Simulation summary

CdGaCl4 (P-1, triclinic) by hybrid DFT (HSE06) => calculated band gap 3.71 eV
Be3AlCrN5 (P21, monoclinic) by DFT (r2SCAN) => energy of formation -0.96 eV/atom
KBaRe2O6 (P4/mmm, tetragonal), spin-unpolarized by DFT (r2SCAN) => volume 12.4 Å³/atom
Na2GeN2 (Ibam, orthorhombic) by an optimally tuned hybrid (PBE-based) => tuned share of exact exchange at short range 21.7 %, spread of the Wannier function that it's tuned on 1.53 Å²
LaRe2Ru2Si2 (Cmmm, orthorhombic), spin-unpolarized by DFT (r2SCAN) => shear modulus 131 GPa, Young's modulus 317 GPa
KP4N7 (Pnma, orthorhombic) by G0W0 with the Bethe-Salpeter equation (from r2SCAN) => calculated optical gap by G0W0 and the Bethe-Salpeter equation 5.64 eV, energy of the lowest direct exciton by G0W0 and the Bethe-Salpeter equation 5.68 eV, calculated binding energy of the exciton that the optical gap counts 0.63 eV
Ti2CrB6 (P6/mmm, hexagonal) by DFT (r2SCAN) => largest atomic moment 2.00 μB, magnetisation 0.32 T, size of the spin polarisation at Fermi level 33 %, lead of parallel spins over the best other order 89 meV per magnetic atom
Be2CrF6 (P21/c) by r2SCAN+U+rVV10 (remark: the magnetic order is undecided) => largest atomic moment 3.07 μB, magnetisation 0.42 T, lead of parallel spins over the best other order 0.0 meV per magnetic atom
K2MoO4 (C2/m) by DFT (r2SCAN) => net moment 0.00 μB/atom
Ta2NbB6 (P6/mmm, hexagonal) by DFT-PBE => energy of formation -0.68 eV/atom
LaFeNi8Si4 (I4/mcm, tetragonal) by DFT (r2SCAN) (remark: the magnetic order is undecided) => net moment 0.18 μB/atom
MnInGaO4 (R3m) by r2SCAN+U => net moment 0.00 μB/atom
SiBN2H (P21) by DFT (r2SCAN) => density 1.86 g/cm³, energy above competing phases 66 meV/atom, cohesive energy 5.49 eV/atom
NaScSi2O6 (C2/c) by DFT (r2SCAN) => bulk modulus 112 GPa
Li4SrP2 (R-3m, rhombohedral) by LAK => volume 17.9 Å³/atom
zinc cobaltite (ZnCo2O4) (I-4, tetragonal) by r2SCAN+U => volume 13.1 Å³/atom
ilmenite-type sodium manganese trichloride, bands: r2scan by constrained RPA (on r2SCAN's bands without spin) => repulsion U in the frontier d bands by constrained RPA 5.4 eV, Hund's coupling J in the frontier d bands by constrained RPA 0.53 eV, ratio U/W of the frontier d bands by constrained RPA 2.80, ratio of the cost of moving an electron between two ions to its orbitals' spread by hopping 19.03
LiAl(SO4)2 (P1) by DFT (r2SCAN) => density 2.81 g/cm³, energy above competing phases 23 meV/atom, cohesive energy 4.82 eV/atom
Cs2CrMoS4 (C2, monoclinic) by hybrid DFT (HSE06) => calculated least direct gap 1.37 eV
NdYOs3Si3 (P4/nmm) by DFT (r2SCAN) => density 10.13 g/cm³, energy above competing phases 18 meV/atom, states at Fermi level 0.65 per eV per atom
Cs3Fe4(PO4)4 (Pm, monoclinic) by DFT (r2SCAN) => volume 17.7 Å³/atom
CaPtBi (F-43m) by DFT (r2SCAN) => net moment 0.00 μB/atom
LiCaAs (Pnma, orthorhombic) by hybrid DFT (HSE06) => energy of formation -1.17 eV/atom
Na2RhO3 (C2/m, monoclinic), u: 8.0, double counting: following, kelvin: 600 by PBEsol+DMFT at 600 K with U = 8 eV => magnetic ions' share of the states at the poorer edge of the gap by DMFT, taken as 0 if there is no gap or a wide band sets it 0.0 %
TlCrO3 (Pnma, orthorhombic) by r2SCAN+U with spin-orbit coupling => canting angle 0.68 °, weak moment per magnetic atom 0.033 μB
hexagonal antiperovskite Ba3SbN by r2SCAN+rVV10 => volume 32.5 Å³/atom
LiF·3H2O (P6322, hexagonal) by r2SCAN+rVV10 => volume 8.1 Å³/atom
VO (Pmmn) by r2SCAN+U => density 5.55 g/cm³, energy above competing phases -13 meV/atom; vs experiment: VO (rock-salt, Fm-3m): density = 5.758 g/cm³ (287 K)
diantimony trisulfide (Sb2S3) (P21/m, monoclinic) by r2SCAN+rVV10 => density 4.36 g/cm³, energy above competing phases 25 meV/atom, cohesive energy 3.26 eV/atom; vs experiment: Sb2S3 (Pnma): density = 4610 kg/m³, cohesive energy = 3.12 eV per atom (heats of formation)
Li3Cr2O5 (C2, monoclinic) by r2SCAN+U => volume 8.5 Å³/atom
Si2SbAs (R3m) by DFT (r2SCAN) => net moment 0.00 μB/atom
YCrSbO6 (P312, trigonal) by r2SCAN+U => density 5.42 g/cm³, energy above competing phases 52 meV/atom